Calculated properties

Pu2MgK3O9 in #164 by r2SCAN -> average electron effective mass 5.00 m_e
CrMg3Br8 in #12 by r2SCAN+U+rVV10 -> average electron effective mass 3.90 m_e
PtGeSe in #198 by r2SCAN -> average electron effective mass 0.50 m_e
CsNiRhBr6 in P312 by r2SCAN+U+rVV10 -> average electron effective mass 6.90 m_e